DFT results

## CdZnInOF5 (Cmm2, #35)
r2SCAN+rVV10, averaged at 300 K results
mean hole mass: 3.52 mₑ

## Bi2CoMnO6 (P21/c, #14)
r2SCAN+U, averaged at 300 K results
mean hole mass: 1.34 mₑ

## Mg2CdS3 (Cmc21, #36)
r2SCAN, averaged at 300 K, over all directions results
mean hole mass: 1.89 mₑ

## Zn2GaGeI3 (Pmm2, #25)
r2SCAN, without spin-orbit coupling, averaged at 300 K results
mean hole mass: 0.42 mₑ

## LiSb3O8 (P21/c)
r2SCAN, averaged at 300 K, over all directions results
mean hole mass: 8.93 mₑ

## YWB4 (Pbam, #55)
r2SCAN+rVV10, without spin-orbit coupling, averaged at 300 K, over all directions results
mean hole mass: 0.38 mₑ

## CdI2-type NiO2
r2SCAN+U+rVV10, without spin-orbit coupling, averaged at 300 K, over all directions results
mean hole mass: 2.68 mₑ

## bismuthinite (Bi2S3) (Pnma, #62)
r2SCAN+D4, without spin-orbit coupling, averaged at 300 K results
mean hole mass: 1.41 mₑ